Computed values

## Al2NP(010) surface [Cm], 3.5 Å thick
LDA results
ionization energy: 6.10 eV

## In2AlNAs2(100) surface [I-4m2], 4.0 Å thick
r2SCAN results
ionization energy: 4.92 eV

## GdBiO4 [P21/c], (001) surface, 3.9 Å film
r2SCAN results
ionization energy: 6.55 eV

## Ga2PSb [I-42d], (110) surface, 16.3 Å film
PBEsol results
ionization energy: 4.87 eV

## diamond (carbon), (111) surface plane, H-terminated 6.2 Å slab
HSE06 results
ionization energy: 4.36 eV

## MnGa2O4 (manganese gallium oxide) [C2/m], (010) surface plane, 7.5 Å thick
PBEsol results
remark: not the ground state
ionization energy: 4.23 eV

## SnPo(110) surface [F-43m], 5.1 Å thick
r2SCAN results
ionization energy: 4.83 eV

## AgAlS2 (silver thioaluminate) [Pna21], (100) surface plane, 9.9 Å thick
r2SCAN results
ionization energy: 6.21 eV

## Ga3AlAs2Sb2(010) surface [Cm], 8.4 Å thick
PBEsol results
ionization energy: 4.82 eV

## MgLaNO [Pca21], (100) surface, 14.2 Å film
vdW-DF3-opt1 results
ionization energy: 3.61 eV

## KHgSe, (001) film, about 7 Å thick (on the ordered crystal's own axes), with Tl for the outermost K
HSE06@PBE results
ionization energy: 4.48 eV

## Ga3N2P(100) surface [Imm2], 10.2 Å thick
r2SCAN+D3(BJ) results
ionization energy: 5.65 eV

## ScAlN2, (001) film, about 8 Å thick ({100} on the underlying cubic axes)
HSE06 results
ionization energy: 3.57 eV

## BaCdOPo(11-20) surface [P63mc], 11.1 Å thick
HISS results
ionization energy: 5.08 eV

## Hg3Zn2SeTe4(010) surface [Imm2], 6.6 Å thick
HISS results
ionization energy: 5.59 eV

## In2Ga4Te3S3, 2D sheet
HSEsol results
remark: doubtful
ionization energy: 6.05 eV